With r2SCAN+SOC, we obtain for diyttrium triselenide (Y2Se3) [C2/c] (remark: doubtful: it includes the strain energy of another functional's geometry) a ΔHf of -2.19 eV per atom.